First-principles data

| Formula | Symmetry | Case | Method | Remark | Result |
|---|---|---|---|---|---|
| Cu ad-cluster of 2 atoms on Cu(100) | - | lowest flat-lying form | r2SCAN+rVV10 | - | shortest Cu-Cu bond length in the cluster 2.44 Å; d_min(Cu_surf) 2.39 Å; sum of the Bader charges of the cluster atoms -0.06 e; net spin magnetisation of the cluster by Hirshfeld partitioning 0.0 μ_B; cluster/support interaction energy with the isolated cluster kept at its adsorbed geometry (positive for attraction) 5.16 eV |
| low quartz (silicon dioxide) | - | vacancy–Mg complex (V_O–Mg_Si), charge -1, spin 1/2, about C1 symmetry, nucleus: Si with 3 O at 1.61 to 1.62 Å, with the most spin | r2SCAN on HSE06 geometries | the isotropic part lacks core polarization | isotropic HFCC of ²⁹Si -1001 MHz; ²⁹Si anisotropic HFCC A_aniso (A∥ = A_iso + 2A_aniso) -53.4 MHz |
| the reaction CH2NCC* → CH2* + CCN* on Ni/Si-terminated NiSi(111) | - | - | rev-vdW-DF2 | this method missed its lab check | activation energy from the adsorbed reactant 1.32 eV |
| tetragonal KNbO3(001) thin film (space group P4mm) with aluminum (001) top and bottom electrodes shorted together | - | 17 cation planes thick, ending in KO, fcc Al strained to fit the film, abrupt single-domain model, at the interface that the polarization points toward | r2SCAN+rVV10 | not checked against measurements; an electrode reconstructed | areal number density of film O to electrode Al contacts 6.3 per nm²; d_min(O_film–Al_electrode) 1.76 Å; average O(film)–Al(electrode) contact distance 1.76 Å; areal number density of film K to electrode Al contacts 31.7 per nm²; d_min(K_film–Al_electrode) 3.16 Å; average K(film)–Al(electrode) contact distance 3.41 Å |
| OH group replacing one S atom in a suspended 1T-PtS2 monolayer | - | - | r2SCAN+rVV10 with spin–orbit coupling | such values missed their lab check | (+/0) charge transition level above the VBM 1.02 eV; (+/0) charge transition level below the CBM 1.00 eV; absolute (+1/0) transition level (vacuum level = 0) -5.58 eV; (0/-) charge transition level above the VBM 1.83 eV; (0/-) charge transition level below the CBM 0.18 eV; absolute (0/-1) transition level (vacuum level = 0) -4.77 eV |
| AlPd | #198 | 0.2 at.% excess Pd | r2SCAN + dilute-defect thermodynamics | this method missed its lab check on diffusion in compounds | effective activation energy for Al vacancy-mediated diffusion at 300 °C (formation + migration) 2.03 eV; effective activation energy for Pd vacancy-mediated diffusion at 300 °C (formation + migration) 4.42 eV; Q_eff (300 °C, Al antisite-vacancy pair, formation + migration) 7.61 eV; Q_eff (300 °C, Pd antisite-vacancy pair, formation + migration) 1.88 eV; effective diffusion activation energy at 300 °C, divacancy mechanism, including formation and migration terms 4.01 eV; Q_eff (300 °C, Al interstitial, formation + migration) 4.66 eV |
| monoclinic gallium(III) oxide | - | C–C complex (C_O–C_O), in its lowest form at each charge | HSE | not checked against measurements | lowest eigenvalue of the elastic dipole tensor in charge state +2, with the Fermi level at the VBM (positive for lattice expansion) 2.6 eV; middle eigenvalue of the elastic dipole tensor, charge state +2, EF at the valence band maximum (positive for lattice expansion) 12.7 eV; largest principal value of the elastic dipole tensor in charge state +2 with the Fermi level at the VBM (positive for lattice expansion) 18.7 eV |
| Au (gold) | #225 | (1 1 1) surface, 16.7 Å slab, relaxed in the 1×1 cell, cut between atomic planes 2.38 Å apart, for the Au atom 2.40 Å below the outermost atom | r²SCAN | - | vertical shift from the bulk lattice site (positive towards the vacuum) -0.02 Å; in-plane displacement from the bulk position 0.00 Å; net Bader charge 0.02 e; d_min(Au-Au) 2.904 Å |
| gas-phase dissociative electron attachment e⁻ + 1-C4H8 → CH2CHCH2CH2 + H⁻ | - | parent molecule: 1-butene | PBE0-D3(BJ)//ωB97X-D3(BJ) | not checked against measurements | thermochemical reaction threshold ΔE(0 K) 3.56 eV |
| tetragonal (P42/nmc) Hf0.5Zr0.5O2 with S on 6.25% of the anion sites | - | stress-free, one quasi-random Hf16Zr16O60S4 cell | r2SCAN+rVV10 | this method missed its lab check; the tetragonal cell is distorted, and is tetragonal only on average | one third of the trace of the static dielectric tensor at fixed strain 35.5; minimum principal value of the static relative permittivity tensor at fixed strain 20.3; intermediate principal value of the clamped static dielectric tensor 37.2; highest principal static relative permittivity at constant strain 49.1 |
| bond scission of adsorbed CCHCHO that gives CHCHC* and O* on iridium (111) | - | - | r2SCAN+rVV10//rev-vdW-DF2 | the same calculation in rev-vdW-DF2 missed its lab check | activation energy from the adsorbed reactant 1.61 eV |
| WHBr adsorbed on W(110) | - | - | RPBE//rev-vdW-DF2 | the same calculation in rev-vdW-DF2 missed its lab check | reaction energy for formation from W(s) and HBr(g) -1.23 eV |
| gaseous RhCp(CO)(OH2)⁻ | - | doublet, in loosely held pieces, anion of: aqua(carbonyl)(cyclopentadienyl)rhodium | ωB97X-D3(BJ) | - | Hirshfeld partial charge on rhodium 0.06 e; Hirshfeld spin population on the Rh atom 0.76 |
| low-density a-InGaZnO4 (ρ = 5.24 g/cm³) | - | O atom (bonded to 2 In and 2 Ga; to 2 In and 1 Ga without the defect; 2.75 Å from the defect) at an O vacancy holding two H (charge 0; as two H on metals; the missing O was bonded to 1 In, 1 Ga and 1 Zn; nearest metals Ga at 1.7 Å, Zn at 1.8 Å, In at 2.7 Å, Zn at 2.8 Å and In at 3.5 Å) | LAK on r2SCAN geometries | such values missed their lab check; a learned potential made the glass | ¹⁷O quadrupolar coupling constant C_Q 2.26 MHz |
| amorphous Si3N4 with 4.3 NH2 and 4.3 NH per nm² | - | surface Si atom (bonded to 4 N, and to N of the adsorbate; 1.7 Å below the adsorbate-free surface's top heavy atom) beside intact adsorbed pyridine, coverage 0.86 per nm² | PBEsol ΔSCF on r2SCAN+rVV10 geometries | its lab check passed, but had no case like this; one small patch, and a learned potential made the glass; the surface is metastable, as it has a lower form | EB(Si 2p3/2) (adsorbate-free surface E_vac = 0, calibrated to one experimental line) 105.29 eV; ΔEB(Si 2p3/2) relative to the substrate line 0.18 eV |
| MgHg | Pm-3m | - | RPBE + Boltzmann transport with electron-phonon scattering | the same calculation in r2SCAN missed its lab check on Hall coefficients for a constant mean free path; may not be converged; the functionals disagree on the Hall coefficient's sign; the phonons aren't converged | 295 K ordinary Hall coeff. (low field, − for electrons, + for holes) -0.095 ×10⁻¹⁰ m³/C; phonon-limited Hall mobility μH at 295 K 1.4 cm²/(V s) |
| a-InGaZnO (In:Ga:Zn = 2:1:1) | - | O atom (bonded to 3 In and 1 Ga at 1.87 to 2.36 Å), defect-free, quenched sample 7 | r²SCAN | such values missed their lab check; a learned potential made the glass | ¹⁷O quadrupolar coupling constant C_Q 3.76 MHz; electric field gradient asymmetry parameter 0.44 |
| an adlayer of atomic P on Co/Si-terminated CoSi2(110) | - | 1.21 nm² cell | r2SCAN+rVV10//rev-vdW-DF2 | not checked against measurements; the surface itself rearranges | mean formation energy per adsorbate at 16.5 per nm², against PH3(g) and H2(g) -0.42 eV |
| gas-phase abstraction TaH3Cp2 + OH → TaH2Cp2 + H2O | - | - | collision theory for hard spheres 5 Å across | not checked against measurements; no saddle was found, and the real rate may be far lower | base-10 logarithm of an upper limit to the limiting high-pressure rate constant k∞ in cm³ molecule⁻¹ s⁻¹ at 100 °C -9.3; base-10 logarithm of an upper limit to the limiting high-pressure rate constant k∞ in cm³ molecule⁻¹ s⁻¹ at 200 °C -9.2; base-10 logarithm of an upper limit to the limiting high-pressure rate constant k∞ in cm³ molecule⁻¹ s⁻¹ at 300 °C -9.2; base-10 logarithm of an upper limit to the limiting high-pressure rate constant k∞ in cm³ molecule⁻¹ s⁻¹ at 400 °C -9.1 |
| dissociation of adsorbed SiHI into SiH* and I* on Si-terminated NbSi2(10-12) | - | - | RPBE//rev-vdW-DF2 | the saddle is mainly another motion than the bond's breaking | activation energy from the adsorbed reactant 0.58 eV |
| GaN (gallium(III) nitride) | - | substitutional Pt on the Ga site, charge 0, spin 3/2, about C3v symmetry, nucleus: Ga with 4 N at 1.94 to 1.95 Å, 3.22 Å from the atom with the most spin, mean of 3 alike | r2SCAN on HSE06 geometries | the isotropic part lacks core polarization; in a test radical the isotropic part was over 25% off the all-electron value | A_iso(⁶⁹Ga) -3.52 MHz; axial hyperfine coupling constant b of ⁶⁹Ga (with A∥ = a + 2b) 0.84 MHz |
| Be-substituted polar orthorhombic ZrO2 with Be on 3.12% of cation sites and 1.56% of the O sites vacant to compensate it | - | (001) film at +2% biaxial strain, one quasi-random Zr31BeO63 cell, single domain, axis 1 the long one and 3 along the polarization as counted from fluorite | r2SCAN+rVV10 | not checked against measurements | elastic tensor component C11 233 GPa; elastic tensor component C22 325 GPa; elastic tensor component C33 302 GPa; elastic tensor component C23 85 GPa; elastic tensor component C13 66 GPa; elastic tensor component C12 70 GPa |
| 4H-SiC | P63mc | Cl on C's site next to vanadium (V, which isn't a vacancy) on Si's site, 4H polytype, charge -1, Cs symmetry | RPBE at r2SCAN's lattice | - | mean Cl–Si distance (defect Cl to 2 Si neighbours) 2.262 Å |
| Si vacancy near the interface of SiO2 on Si(001) under 1.5% biaxial compression | - | 2.1 Å into the Si from interface 1, at a site bonded to 4 Si, Fermi level at the VBM of Si, against Si | r²SCAN | one site in one model; not converged with the cell's size; not checked against measurements | formation energy of the defect with charge q = +2 2.62 eV |
| a-InGaZnO (In:Ga:Zn = 1:3:2) | - | O atom (neighbours Zn at 1.86 Å (which has 2 O), Ga at 1.87 Å (5 O), Zn at 1.97 Å (4 O); 1.79 Å from the defect) at an O vacancy holding one H (charge 0; as H on metal; the missing O was bonded to 2 Ga and 1 Zn; nearest metals Zn at 1.4 Å, Ga at 1.9 Å, Ga at 2.3 Å, Zn at 3.1 Å and Zn at 3.7 Å) | HSE06 on r2SCAN geometries | not checked against measurements; a learned potential made the glass; this form is never the stable one in HSE06 | A_iso(¹⁷O) -33.1 MHz; principal ¹⁷O hyperfine coupling constant of smallest magnitude -19.6 MHz; ¹⁷O hyperfine coupling Ayy (intermediate-magnitude principal value) -20.3 MHz; largest-magnitude principal value of the ¹⁷O hyperfine tensor -59.4 MHz |
| C + N system (two neutral atoms in free space) | - | lowest electronic state found, relative to the separate atoms | scalar-relativistic PBE0 | not checked against measurements | interaction potential at an internuclear distance of 0.05 Å 8781.3 eV; interaction potential at an internuclear distance of 0.07 Å 5635.4 eV; interaction potential at an internuclear distance of 0.1 Å 3401.1 eV; interaction potential at an internuclear distance of 0.125 Å 2410.7 eV; interaction potential at an internuclear distance of 0.15 Å 1778.0 eV; interaction potential at an internuclear distance of 0.2 Å 1043.9 eV |
| dissociation of adsorbed HCHO into CH2* and O* on Al-terminated Al3Ti(110) | - | - | rev-vdW-DF2 | not checked against measurements | ΔE of reaction with adsorbates at infinite separation -1.77 eV |
| a single F adatom on bare α-Al2O3(0001) | - | - | r2SCAN+rVV10 | - | nearest-neighbor O distance at the saddle point of the minimum-barrier hop 2.05 Å; elevation above the unadsorbed surface's outermost atom at the activated state of the easiest hop 1.69 Å; Bader partial charge at the lowest-barrier hop's transition state -0.43 e; adatom spin moment magnitude (Hirshfeld) at the lowest-barrier hopping saddle point 0.56 μ_B |
| gaseous GaH(OMe)2 | - | name: hydridodimethoxogallium | binary-encounter-Bethe (BEB) theory on Hartree-Fock orbitals with an ωB97M-V threshold | not checked against measurements | σ_ion (total, electron impact, 12 eV) 0.192 Å²; σ_ion (total, electron impact, 15 eV) 1.09 Å²; σ_ion (total, electron impact, 20 eV) 3.30 Å²; σ_ion (total, electron impact, 30 eV) 6.96 Å²; σ_ion (total, electron impact, 50 eV) 10.4 Å²; σ_ion (total, electron impact, 70 eV) 11.5 Å² |
| Ti-doped monoclinic ZrO2 (P21/c) with 6.25% of cation sites substituted | - | clamped to the polar phase's (111) plane at +3% biaxial strain, in its own lowest orientation, one quasi-random Zr30Ti2O64 cell | r²SCAN | not checked against measurements | smallest pseudocubic lattice constant 4.995 Å; intermediate edge length of the pseudocubic cell 5.179 Å; longest cell edge in the pseudocubic setting 5.348 Å |
| an isolated pair of neutral Mg and I atoms | - | lowest electronic state found, classical scattering by the repulsive part of the potential, Mg striking I at rest, by laboratory energy | scalar-relativistic r2SCAN | not checked against measurements | cross-section for nuclear stopping at an energy of 119 eV 128 eV Å²; cross-section for nuclear stopping at an energy of 357 eV 225 eV Å²; cross-section for nuclear stopping at an energy of 1192 eV 378 eV Å²; cross-section for nuclear stopping at an energy of 3575 eV 531 eV Å² |
| SiMe3(NMe2) adsorbed on bare monoclinic ZrO2(-111) | - | coverage 0.75 per nm², intact | RPBE-D3//r2SCAN+rVV10 | not checked against measurements | binding energy to the surface (negative if bound) -1.17 eV |